Calculated properties

Q: What does AM05 give for neutral H_i in HfTi2C2N (space group I4mm, tetragonal) (30-atom supercell)?
A: The D(E) averaged from about 0.4 eV below to about 0.4 eV above E_F is 0.276 states/eV per atom.

Task: estimate the HSE06 hybrid DFT result for neutral Zr_i in Hf2ZrN (space group Pnna, orthorhombic) (32-atom supercell).
Answer: D(E) averaged from about 0.4 eV below to about 0.4 eV above E_F 0.404 states/eV per atom

Q: What does DFT (PBEsol) give for Ta_Mn in PtMn (space group P4/mmm, tetragonal) (on 1 of 16 sublattice sites) (remark: doubtful: the run may have ended in a false, metastable or unconverged electronic or spin state)?
A: The D(E) averaged from about 0.4 eV below to about 0.4 eV above E_F is 0.588 states/eV per atom.

Q: What does OFR2 give for neutral v_In in Sc3InO (space group Pm-3m, cubic) (35-atom supercell)?
A: The D(E) averaged from about 0.4 eV below to about 0.4 eV above E_F is 0.733 states/eV per atom.

Q: What does DFT (PBEsol) give for neutral v_Pd (next to 10 Ni and 2 Pd) in Pd3Ni7 (space group C2/m, monoclinic) (30-atom supercell)?
A: The D(E) averaged from about 0.4 eV below to about 0.4 eV above E_F is 1.501 states/eV per atom, the spin polarisation in the vicinity of the Fermi level is -63.49 % and the largest atomic spin magnetic moment is 0.765 μB.

Task: estimate the PBEsol+SOC result for BaAuZn2Ga (space group I4mm).
Answer: D(E) averaged from about 0.4 eV below to about 0.4 eV above E_F 0.487 states/eV per atom

Task: estimate the r²SCAN+SOC result for Hf_Nb (site 2 of 2) in Ta5Nb3C8 (space group R-3m, rhombohedral) (16.7% Hf substitution).
Answer: D(E) averaged from about 0.4 eV below to about 0.4 eV above E_F 0.314 states/eV per atom

Task: estimate the DFT (PBEsol) result for Fe substituting for Ni in CoNi2CuAl4 (space group R-3m) (1 in 8).
Answer: D(E) averaged from about 0.4 eV below to about 0.4 eV above E_F 0.400 states/eV per atom

Task: estimate the DFT-LDA result for MnNi4Ge6 (space group I-42m, tetragonal).
Answer: D(E) averaged from about 0.4 eV below to about 0.4 eV above E_F 0.519 states/eV per atom, spin polarisation in the vicinity of the Fermi level -15.76 % and largest atomic spin magnetic moment 3.572 μB

Q: What does DFT (PBEsol) give for Au_In in CuAl2-type AgIn2 (on 1 of 16 sublattice sites)?
A: The D(E) averaged from about 0.4 eV below to about 0.4 eV above E_F is 0.370 states/eV per atom.

Q: What does r²SCAN+SOC give for TiNbGaAl (space group Pmmm)?
A: The D(E) averaged from about 0.4 eV below to about 0.4 eV above E_F is 0.518 states/eV per atom.

Task: estimate the PBEsol+SOC result for U2OsAl3 (space group P6_3/mmc, hexagonal).
Answer: D(E) averaged from about 0.4 eV below to about 0.4 eV above E_F 1.757 states/eV per atom, largest atomic spin magnetic moment 1.618 μB and magnitude of the largest atomic orbital magnetic moment 1.133 μB

Task: estimate the DFT (PBEsol) result for neutral v_Pd (site 3 of 5) in CrPd14Te (space group P4/mmm, tetragonal) (32-atom supercell).
Answer: D(E) averaged from about 0.4 eV below to about 0.4 eV above E_F 1.269 states/eV per atom, spin polarisation in the vicinity of the Fermi level 17.60 % and largest atomic spin magnetic moment 3.040 μB

Task: estimate the DFT (PBEsol) result for neutral v_Sc (site 2 of 3) in Sc5SbBi4 (space group Immm, orthorhombic) (30-atom supercell).
Answer: D(E) averaged from about 0.4 eV below to about 0.4 eV above E_F 0.382 states/eV per atom

Task: estimate the DFT (PBEsol) result for Na_Ca (14-fold site) in Ca2PdAu3In2 (space group P3m1, trigonal) (on 1 of 8 sublattice sites).
Answer: D(E) averaged from about 0.4 eV below to about 0.4 eV above E_F 0.432 states/eV per atom

Q: What does r²SCAN+SOC give for neutral Ag_Au (next to 1 Ag and 7 In) in Au3Ag2In4 (space group P3m1, trigonal) (36-atom supercell)?
A: The D(E) averaged from about 0.4 eV below to about 0.4 eV above E_F is 0.341 states/eV per atom.

Task: estimate the r2SCAN meta-GGA result for Sc2TiPt9 (space group P4/mmm, tetragonal).
Answer: D(E) averaged from about 0.4 eV below to about 0.4 eV above E_F 0.497 states/eV per atom

Q: What does DFT (PBEsol) give for Ti2Nb5Pd (space group I4/mmm, tetragonal)?
A: The D(E) averaged from about 0.4 eV below to about 0.4 eV above E_F is 1.399 states/eV per atom.

Q: What does r²SCAN+D3(BJ)-ATM give for O_N (next to 3 Hf, 1 Sc and 2 Zr) in ScHf2ZrN4 (space group P2/m, monoclinic) (on 1 of 16 sublattice sites)?
A: The D(E) averaged from about 0.4 eV below to about 0.4 eV above E_F is 0.274 states/eV per atom.

Task: estimate the mBEEF result for MnHgSe2 (space group P6_3/mmc, hexagonal).
Answer: D(E) averaged from about 0.4 eV below to about 0.4 eV above E_F 0.195 states/eV per atom, spin polarisation in the vicinity of the Fermi level 64.84 % and largest atomic spin magnetic moment 3.418 μB

Q: What does rVV10 give for As_Te (site 2 of 3) in 1T'-tantalum ditelluride (space group C2/m, monoclinic) (on 1 of 18 sublattice sites) (remark: doubtful: the cells may differ in a second way, such as a distortion that only some of them made, so their differences needn't come from the stated change)?
A: The D(E) averaged from about 0.4 eV below to about 0.4 eV above E_F is 0.429 states/eV per atom.

Q: What does HSEsol give for Ge_Al in hcp aluminum (space group P6_3/mmc, hexagonal) (3.12% Ge substitution)?
A: The D(E) averaged from about 0.4 eV below to about 0.4 eV above E_F is 0.360 states/eV per atom.

Task: estimate the optB88-vdW result for Au substituting for Sn (site 1 of 7) in CdSn7O8 (space group P4mm) (1 in 14) (remark: doubtful: the cells may differ in a second way, such as a distortion that only some of them made, so their differences needn't come from the stated change).
Answer: D(E) averaged from about 0.4 eV below to about 0.4 eV above E_F 0.101 states/eV per atom

Q: What does rev-vdW-DF2 give for Ga substituting for Al in Sc3CoAl3Sn2 (space group P31m) (1 in 9)?
A: The D(E) averaged from about 0.4 eV below to about 0.4 eV above E_F is 0.461 states/eV per atom.

Q: What does HSE03 give for Mo substituting for Zr (site 2 of 2) in Zr4AuC2As (space group P-6m2) (1 in 16)?
A: The D(E) averaged from about 0.4 eV below to about 0.4 eV above E_F is 0.445 states/eV per atom.

Q: What does DFT (PBEsol) give for Au substituting for Cd in Y2CdGe2 (space group P4/mbm) (1 in 6)?
A: The D(E) averaged from about 0.4 eV below to about 0.4 eV above E_F is 0.346 states/eV per atom.

Task: estimate the r2SCAN meta-GGA result for P_N (site 4 of 5) in Hf8CN5 (space group P1, triclinic) (on 1 of 10 sublattice sites).
Answer: D(E) averaged from about 0.4 eV below to about 0.4 eV above E_F 0.453 states/eV per atom

Q: What does DFT (PBEsol) give for Ni_Al (next to 2 Al and 10 Pt) in Pt5Al3 (space group Pbam, orthorhombic) (on 1 of 12 sublattice sites) (remark: doubtful: the average over energy may be far from the value at the Fermi level itself, and can even change the other way)?
A: The D(E) averaged from about 0.4 eV below to about 0.4 eV above E_F is 0.366 states/eV per atom.

Task: estimate the HSE06 hybrid DFT result for PdSbF6 (space group Fm-3m, cubic) (remark: doubtful: the run may have ended in a false, metastable or unconverged electronic or spin state).
Answer: D(E) averaged from about 0.4 eV below to about 0.4 eV above E_F 0.454 states/eV per atom

Q: What does DFT-LDA give for SrGa6 (space group P4/mmm, tetragonal)?
A: The D(E) averaged from about 0.4 eV below to about 0.4 eV above E_F is 0.306 states/eV per atom.

Q: What does r2SCAN meta-GGA give for As substituting for W (14-fold site) in W (space group Pm-3n) (1 in 32)?
A: The D(E) averaged from about 0.4 eV below to about 0.4 eV above E_F is 0.429 states/eV per atom.

Q: What does HISS give for WMoIr3Co3 (space group P-6m2, hexagonal)?
A: The D(E) averaged from about 0.4 eV below to about 0.4 eV above E_F is 0.262 states/eV per atom, the spin polarisation in the vicinity of the Fermi level is 26.34 % and the largest atomic spin magnetic moment is 2.032 μB.